Simulation summary

Formula  Space group  Theory  Remark  Total magnetic moment per atom [μB per atom]
CoAgGe  Pnma  r2SCAN  the magnetic order is undecided  0.00